Crystal, Space group, Case, Theory, Remark, Result
LiAu₂SbS₄, I-4, -, DFT (LDA), -, ΔE_f -0.3 eV atom⁻¹
Zn₂LaCu, F-43m, -, MACE-MPA-0 (machine-learned potential), without LO-TO splitting, top zone-centre optical mode 147 cm^-1
BaSrZn2In2, P-3m1, -, rev-vdW-DF2, -, ΔE_f -0.4 eV atom⁻¹
Al5N2P3, R3m, -, HSEsol, -, computed energy band gap 0.5 eV
HfZr2TiN4, P-6m2, -, r2SCAN+SOC, -, ΔE_f -1.8 eV atom⁻¹
Ba₃SiSe₃SO, Cm, -, r2SCAN+D3(BJ)-ATM, -, average electronic part of the relative permittivity 4.637; orientationally averaged refractive index in the long-wavelength limit 2.153
MgIn₂SeS₃, P1, -, r2SCAN+D4, -, average volume per atom 26 Å3/atom
BeHg₃TeS₃, R3m, -, GAM, doubtful: this method may have relaxed the cell to another structure than the given one, ΔE_f 0.0 eV atom⁻¹
silver aluminium telluride, P4₂/m, -, PBEsol+D3(BJ), -, average electron effective mass 0.52 mₑ
BaLa₃Pd, Pm-3m, -, AM05, -, average DOS within approximately ±0.2 eV of the Fermi level 2.268 states/eV per atom
YZrBi, I4/mmm, -, DFT-PBEsol, -, average volume per atom 26 Å3/atom
ScGaAlN₃, P3m1, -, DFT-r2SCAN, without LO-TO splitting, top zone-centre optical mode 725 cm^-1
L12 PtPd₃, -, -, DFT-HSE06, -, average DOS within approximately ±0.2 eV of the Fermi level 1.300 states/eV per atom; average Fermi velocity 3.270 10⁵ m/s
ZrSn₂S₅Se, P3m1, under biaxial strain of -0.8% in the (0001) plane, GLLB-SC, -, computed min. direct gap 1.947 eV
Nb₅Ru, Cmmm, -, DFT-PBEsol, -, θ_D from elastic constants 362.4 K
Nb₃Mo₂, I4/mmm, -, DFT-HSE06, -, B_0 221 GPa
K2CrH5, P4/mmm, -, DFT-r2SCAN, not the ground state, magnetization M 0.4 μ_B/atom
MgAg₂GeS₄, P-42m, lattice parameters set to MgAg₂SnS₄ values, DFT-PBEsol, -, computed energy band gap 0.5 eV
SrAgBi, P6₃mc, -, PET-OMat-S (machine-learned potential), -, lowest ω_opt(Γ) (< 0 if imaginary) 42.25 cm^-1
CsRb₂I₃, P-3m1, -, PET-OMAD-S (machine-learned potential), -, average volume per atom 51 Å3/atom
aluminium niobate, I-4m2, under biaxial strain of +2% in the (001) plane, DFT-HSE06, -, computed min. direct gap 3.342 eV
InAsO₃, R3m, -, DFT-r2SCAN, -, ΔE_f -1.5 eV atom⁻¹
Sr2PtAu3, R-3m, -, SCAN+rVV10, -, computed energy band gap 0.0 eV
Y2GaC, R-3m, -, DFT-PBEsol, -, ΔE_f -0.4 eV atom⁻¹